{"formula": "ZnHgSe2", "sg": "P-4m2", "xc": "SCAN0", "remark": "doubtful: it includes the strain energy of another functional's geometry", "energy of mixing ΔE_mix (reference states: ZnSe and HgSe, both in space group F-43m) [meV/atom]": 13.54}
{"formula": "Zn3HgSe4", "sg": "P-43m", "xc": "Stillinger-Weber (force field)", "energy of mixing ΔE_mix (reference states: ZnSe and HgSe, both in space group F-43m) [meV/atom]": 9.865}